| Compound | Space group | Case | Functional | Remark | Result |
|---|---|---|---|---|---|
| β-Si3N4 | P63/m | C on N's site next to interstitial H, charge -1, spin 1/2, on the N site with 3 Si at a mean 1.74 Å, about Cs symmetry, nucleus: C with 1 H at 1.11 Å and 3 Si at 1.82 Å, part of the defect, 3.66 Å from the atom with the most spin | HSE06 | this charge is never the stable one | isotropic ¹³C hyperfine coupling a -0.21 MHz; axial ¹³C hyperfine coupling b (A∥ = a + 2b) 0.40 MHz; net spin on the atom (in its Voronoi cell) 0.019 electrons; net p spin on the atom (in its PAW sphere) -0.002 electrons |
| threefold-coordinated Ga atom with one dangling bond and three As neighbours, near the interface between HfO2 and GaAs(110) | - | 1.0 Å into the GaAs from interface 2, the lower (110) face of GaAs against HfO2, total charge 0, reaction: Ga• + HF → Ga-F + H | r2SCAN | one path at one site in one model; the released atom ends up bonded, not free; not checked against measurements | reaction energy (final less initial state) -0.94 eV |